Simulation summary

Task: estimate the transition-state theory on optB88-vdW//r²SCAN+rVV10 result for the reaction O-[C3H9Si]* + HfCp(OMe)3 → O-Hf(C5H5)(OMe)2* + [C3H9Si]OMe (HfCp(OMe)3 = (cyclopentadienyl)trimethoxohafnium) at a full inhibitor layer of (dimethylamino)trimethylsilane (bound by SiMe3(NMe2) + H* → SiC3H9* + C2H7N; 2.5 per nm²), less one molecule per cell, on a-HfO2 (6.7 OH/nm²) (1.19 nm² supercell, gas pressure 10 Pa) (remark: not checked against measurements; from a constrained structure, not a true saddle; one patch of a glass that a learned potential made; with estimated vibrations).
Answer: log k (base 10, k in s⁻¹) for the surface reaction from the adsorbed state at 250 °C 0.4

Task: estimate the transition-state theory on rev-vdW-DF2//r²SCAN+rVV10 result for the reaction Mo(NtBu)2(NMe2)2 → MoC12H30N4(H)* (in which the surface's Si-H bond parts, with what it took from the surface in brackets; Mo(NtBu)2(NMe2)2 = bis(tert-butylimido)bis(dimethylamido)molybdenum) on Si(100)-(2×1) with H-Si-Si-H surface dimers (one H per dimer atom) (2.36 nm² supercell, gas pressure 10 Pa) (remark: this method missed its lab check on sticking probabilities; from a constrained structure, not a true saddle; with estimated vibrations).
Answer: log k (base 10, k in s⁻¹) for the surface reaction from the adsorbed state at 250 °C 9.4

Task: estimate the transition-state theory on rev-vdW-DF2//r²SCAN+rVV10 result for the reaction Mo(PhEt)* + H2 → MoH(PhEt)* + H* (with that H on an atom that held the fragment) on amorphous WO3 with 4.1 OH per nm² (a model of tungsten's native oxide), carrying the product of Mo(PhEt)2 → Mo(PhEt)* + PhEt (1.46 nm² cell, gas at 10 Pa) (remark: not checked against measurements; a higher saddle may lie on the way; a lower path may exist; a spin crossing wasn't calculated; one patch of a glass that a learned potential made; the precursor's own reaction is doubtful; with estimated vibrations).
Answer: log k (base 10, k in s⁻¹) for the surface reaction from the adsorbed state at 250 °C 5.0

Q: What does transition-state theory on rev-vdW-DF2//r²SCAN+rVV10 give for the reaction Hf(MeCp)2Me2 → Hf(MeCp)2Me* + Me* (Hf(MeCp)2Me2 = dimethylbis(methylcyclopentadienyl)hafnium) on bare Cu(111) (1.48 nm² cell, gas at 10 Pa) (remark: this method missed its lab check on sticking probabilities)?
A: The log k (base 10, k in s⁻¹) for the surface reaction from the adsorbed state at 250 °C is 3.0.